- CuAg₃Bi₂O₈ (P1̄): PBEsol density of states N(E) averaged over approximately E_F ± 0.4 eV 0.474 states/eV per atom, mixing energy relative to Cu₂BiO₄ and Ag₂BiO₄ in the I41/a structure 4.229 meV atom⁻¹
- ordered PbSe₀.₆Te₀.₄(010) (Immm), thickness t = 6.3 Å: HISS+SOC theoretical direct band gap 0.960 eV
- Ca2PbI6 (P-31m), neutral Pb-on-Ca antisite, 27-atom cell, from the pure elements: TM (remark: doubtful: it includes the strain energy of another functional's geometry) energy of formation 3.11 eV
- ordered AlP₀.₆As₀.₂Sb₀.₂ (R3m), substitutional Ge impurity at the As site, 1 out of 4: PBEsol (remark: doubtful: the moment doesn't fit the electron count, so bands are partly filled on this k-mesh) net μ_spin per cell 0.555 μ_B, highest spin magnetic moment among all atomic sites 0.051 μ_B